{"compound": "α-cristobalite SiO2(101) with 4.9 single silanols per nm²", "system": "band of the umbrella of CH3 bonded to O (3 modes per cell) at the reacting site before the step O-Hf(OMe)3* + H2O → O-Hf(OH)(OMe)2* + MeOH (earlier: Hf(OMe)4 monomer binds at O-H and loses OMe as MeOH), 1.6 nm² cell", "method": "r2SCAN+rVV10", "remark": "such values missed their lab check in r2SCAN+rVV10", "harmonic frequency ω of the band's lowest-frequency mode [1/cm]": 1466, "highest harmonic normal-mode frequency within the band [1/cm]": 1473}
{"compound": "silicon (100)-(2×1) surface with one NH2 group and one hydrogen atom per dimer and the groups lined up on one side of the row", "system": "band of the C-C stretch of CH3 bonded to C (mixed with the N-C stretch of CH2 bonded to C and N; the lower in wavenumber of 2 such; 2 modes per cell) at the reacting site after the step N-H* + Hf(NEtMe)4 → N-Hf(NEtMe)3* + HNEtMe, slab model with a cell area of 1.2 nm²", "method": "r2SCAN+rVV10", "remark": "the product may have lower forms", "harmonic frequency ω of the band's lowest-frequency mode [1/cm]": 881, "highest harmonic normal-mode frequency within the band [1/cm]": 891}
{"compound": "(0001) face of beta-Si3N4 carrying 6.0 NH2 sites and 6.0 NH sites per nm²", "system": "band of the antisymmetric C-H stretch of CH3 bonded to C (2 modes per cell) at the reacting site after the step N-Hf(NH2)(NEtMe)2* + NH3 → N-Hf(NH2)2(NEtMe)* + HNEtMe (earlier: Hf(NEtMe)4 binds at N-H and loses NEtMe as HNEtMe, then NH3 replaces the grafted group's NEtMe with NH2, releasing HNEtMe), slab model with a cell area of 1.5 nm²", "method": "r2SCAN+rVV10", "remark": "such values missed their lab check in r2SCAN+rVV10; the product may have lower forms", "harmonic frequency ω of the band's lowest-frequency mode [1/cm]": 3087, "highest harmonic normal-mode frequency within the band [1/cm]": 3100, "ω_harm for an E-field along the surface normal [1/cm]": 3095, "harmonic frequency for in-plane polarization [1/cm]": 3088}
{"compound": "Mo(110)-(2×1)-O with O in threefold hollows at half-monolayer coverage", "system": "band of the in-plane vibration of H bonded to three Mo (the lower in wavenumber of 2 such; 2 modes per cell) at the reacting site after the step H2 → H* + H* (H2 dissociates at a bond to H), slab model with a cell area of 1.1 nm²", "method": "r2SCAN+rVV10", "remark": "such values missed their lab check in r2SCAN+rVV10; the product may have lower forms", "harmonic frequency ω of the band's lowest-frequency mode [1/cm]": 685, "highest harmonic normal-mode frequency within the band [1/cm]": 700}
{"compound": "Ru(0001) surface with a (2×2) overlayer of O in hcp hollows at 0.25 ML coverage", "system": "band of the bend of CH bonded to two C and Ru (mixed with the C-C stretch of CH bonded to two C and Ru; the 2nd highest in wavenumber of 7 such; 2 modes per cell) at the reacting site after the step RuCp2 → Ru(C5H5)* + C5H5*, slab model with a cell area of 1.0 nm²", "method": "r2SCAN+rVV10", "remark": "such values missed their lab check in r2SCAN+rVV10; the product may have lower forms", "harmonic frequency ω of the band's lowest-frequency mode [1/cm]": 1377, "highest harmonic normal-mode frequency within the band [1/cm]": 1395}
{"compound": "germanium (100)-(2×1) surface with one SH group and one hydrogen atom per dimer and the groups lined up on one side of the row", "system": "band of the umbrella of CH3 bonded to N (6 modes per cell) at the reacting site after the step S-H* + Hf(NMe2)4 → S-Hf(NMe2)3* + HNMe2, slab model with a cell area of 1.3 nm²", "method": "r2SCAN+rVV10", "remark": "the product may have lower forms", "harmonic frequency ω of the band's lowest-frequency mode [1/cm]": 1425, "highest harmonic normal-mode frequency within the band [1/cm]": 1457}
{"compound": "hydroxylated α-Al2O3(0001), with 15.3 bridging OH per nm²", "system": "band of the bend of OH bonded to two Al and Hf (the higher in wavenumber of 2 such; 2 modes per cell) at the reacting site after the step O-H* + HfBr4 → O-HfBr3* + HBr, 1.4 nm² cell", "method": "r2SCAN+rVV10", "remark": "such values missed their lab check in r2SCAN+rVV10; the product may have lower forms", "harmonic frequency ω of the band's lowest-frequency mode [1/cm]": 1105, "highest harmonic normal-mode frequency within the band [1/cm]": 1114}